First-principles data

According to r²SCAN on r²SCAN+rVV10 geometries, a surface W atom (bonded to 10 W, and to N of the adsorbate; 0.1 Å above the adsorbate-free surface's top heavy atom) beside intact adsorbed pyrrole on bare W(110) (coverage 0.88 per nm²) has an atoms-in-molecules (AIM) charge on W in the ground state of 0.32 e and a Bader charge on W in the core-hole state, including the charge of the hole of -0.26 e.